{"compound": "Co8N", "space_group": "Fm-3m", "method": "PBEsol+DMFT", "largest lasting moment of a d shell in the paramagnet [μB]": 1.295, "largest instantaneous moment of a d shell [μB]": 1.782, "mass enhancement of the quasiparticles": 2.586}
{"compound": "Ga2Al2N3P", "space_group": "P3m1", "system": "+2.4% uniaxial strain along [1-100]", "method": "PBEsol", "remark": "doubtful", "electron-phonon coupling constant λ": 0.176, "electrons' mean free path at 300 K [nm]": 41.65}
{"compound": "SnNiNb", "space_group": "No. 216", "system": "at 1.5 GPa", "method": "LDA", "volume [Å³/atom]": 16.9}
{"compound": "Zn2Ni2La4BC", "space_group": "No. 139", "method": "r2SCAN+SOC", "volume [Å³/atom]": 21.8}
{"compound": "Rb3OI", "space_group": "No. 221", "method": "PBEsol", "remark": "without LO-TO splitting", "top optical phonon [cm-1]": 160}
{"compound": "RhLa", "space_group": "No. 11", "method": "BLYP", "volume [Å³/atom]": 25.7}
{"compound": "CuIrRu", "space_group": "No. 129", "method": "PET-OMat-S (machine-learned potential)", "shear modulus (Hill average) [GPa]": 124.8, "Young's modulus (Hill average) [GPa]": 317.0, "elastic constant C11 [GPa]": 463.8, "elastic constant C12 [GPa]": 99.05, "elastic constant C13 [GPa]": 169.9, "elastic constant C33 [GPa]": 285.9}
{"compound": "GeSi9C2", "space_group": "No. 25", "system": "uniaxial strain ε = +0.8% along [100]", "method": "r2SCAN", "volume [Å³/atom]": 16.6}